{"compound": "Ge2Se3", "space_group": "R-3", "method": "r2SCAN+rVV10", "volumetric mass density [g/cc]": 5.506, "mean nearest-neighbour (NN) spacing [angstrom]": 2.551, "lattice parameter a [angstrom]": 6.482, "mean bond length between the Se site and its 3 nearest neighbours [angstrom]": 2.583}
{"compound": "Zn2SnGeSb4", "space_group": "I-4", "method": "DFT-r2SCAN", "volumetric mass density [g/cc]": 5.597, "mean nearest-neighbour (NN) spacing [angstrom]": 2.661, "lattice parameter a [angstrom]": 6.216, "lattice parameter c [angstrom]": 12.43, "mean bond length between the Sb site and its 4 nearest neighbours [angstrom]": 2.693}
{"compound": "zinc aluminate spinel", "space_group": "Fd-3m", "method": "DFT-r2SCAN", "volumetric mass density [g/cc]": 4.619, "mean nearest-neighbour (NN) spacing [angstrom]": 1.917, "lattice parameter a [angstrom]": 8.079, "average distance from Al to its 6 nearest neighbors [angstrom]": 1.912, "experimental value": "density = 4.55 g/cm³ (gahnite), a = 8.1 Å (H1_1 (spinel type), diffraction)"}
{"compound": "W2NbCN2", "space_group": "Imm2", "method": "DFT-r2SCAN", "volumetric mass density [g/cc]": 12.40, "mean nearest-neighbour (NN) spacing [angstrom]": 2.046, "lattice parameter a [angstrom]": 5.744, "b [angstrom]": 9.175, "lattice parameter c [angstrom]": 5.088, "mean distance between the W site and its first-shell neighbors [angstrom]": 2.099}
{"compound": "WRhAl", "space_group": "P3112", "method": "DFT-r2SCAN", "volumetric mass density [g/cc]": 11.91, "mean nearest-neighbour (NN) spacing [angstrom]": 2.684, "lattice parameter a [angstrom]": 4.764, "lattice parameter c [angstrom]": 6.675, "mean bond length between the Rh site and its 12 nearest neighbours [angstrom]": 2.740}
{"compound": "TaZrWMo", "space_group": "F-43m", "method": "DFT-r2SCAN", "volumetric mass density [g/cc]": 13.01, "mean nearest-neighbour (NN) spacing [angstrom]": 2.839, "lattice parameter a [angstrom]": 6.556, "mean bond length between the Zr site and its 8 nearest neighbours [angstrom]": 2.839}
{"compound": "Be2ScWS3O3", "space_group": "P1", "method": "DFT-r2SCAN", "volumetric mass density [g/cc]": 4.873, "mean nearest-neighbour (NN) spacing [angstrom]": 1.855, "lattice parameter a [angstrom]": 5.459, "b [angstrom]": 5.482, "lattice parameter c [angstrom]": 5.678, "mean distance between the Be site and its first-shell neighbors [angstrom]": 2.050}
{"compound": "K2PoI6", "space_group": "I4/m", "method": "DFT-PBEsol", "volumetric mass density [g/cc]": 4.633, "mean nearest-neighbour (NN) spacing [angstrom]": 3.145, "lattice parameter a [angstrom]": 7.877, "lattice parameter c [angstrom]": 12.11, "mean bond length between the K site and its 8 nearest neighbours [angstrom]": 3.805}
{"compound": "hafnium zirconium indium nitride (HfZr5In3N3)", "space_group": "Cm", "method": "DFT-r2SCAN", "volumetric mass density [g/cc]": 8.133, "mean nearest-neighbour (NN) spacing [angstrom]": 2.471, "lattice parameter a [angstrom]": 5.671, "b [angstrom]": 9.817, "lattice parameter c [angstrom]": 7.725, "lattice parameter β (conventional cell) [°]": 104.2}
{"compound": "Ba-Ca-La-Au compound BaCa2LaAu", "space_group": "P4/mmm", "method": "DFT-r2SCAN", "volumetric mass density [g/cc]": 4.422, "mean nearest-neighbour (NN) spacing [angstrom]": 3.196, "lattice parameter a [angstrom]": 5.964, "lattice parameter c [angstrom]": 5.842, "mean bond length between the Au site and its 6 nearest neighbours [angstrom]": 2.962}
{"compound": "silver cobalt bromide (Ag2CoBr4)", "space_group": "I-42m", "method": "DFT-HSE06", "volumetric mass density [g/cc]": 4.329, "mean nearest-neighbour (NN) spacing [angstrom]": 2.513, "lattice parameter a [angstrom]": 6.358, "lattice parameter c [angstrom]": 11.28, "average distance from Ag to its 4 nearest neighbors [angstrom]": 2.724}
{"compound": "Tl2TeCl2Br4", "space_group": "I4/m", "method": "DFT-PBEsol", "volumetric mass density [g/cc]": 5.531, "mean nearest-neighbour (NN) spacing [angstrom]": 2.796, "lattice parameter a [angstrom]": 7.283, "lattice parameter c [angstrom]": 10.49, "mean bond length between the Tl site and its 12 nearest neighbours [angstrom]": 3.676}